Computed values

Crystal  Space group  Theory  Density [g/cm³]  Energy above competing phases [meV/atom]  Cohesive energy [eV/atom]
Sr3Ga2O6  R-3, no. 148  DFT (r2SCAN)  4.64  45  5.18